First-principles data

SrFeCoP2 in I-4m2 was studied in rMS-RPBEl, where its density of states within about 0.2 eV of the Fermi energy equals 0.371 states/eV per atom.
Within r²SCAN, NbAg2Au in I4/mmm is found to have a density of states within about 0.2 eV of the Fermi energy of 0.557 states/eV per atom, an average electron speed at the Fermi level of 3.687 10⁵ m/s, a modulus of rigidity (Hill average) of 42.52 GPa, a Young's modulus E in the Hill approximation of 116.9 GPa, an elastic constant C11 of 205.6 GPa and an elastic constant C12 of 119.0 GPa.
trigonal Hf2YN3 in No. 164 (+1% uniaxial strain along [0001]) was studied in mBEEF, where its density of states within about 0.2 eV of the Fermi energy equals 0.239 states/eV per atom, its E_strained − E_unstrained equals 1.395 meV atom⁻¹ and its σ (uniaxial, tension positive) equals 3.809 GPa.
tetragonal AlGa2Ta in No. 139 was studied in r²SCAN+SOC, where its density of states within about 0.2 eV of the Fermi energy equals 0.144 states/eV per atom.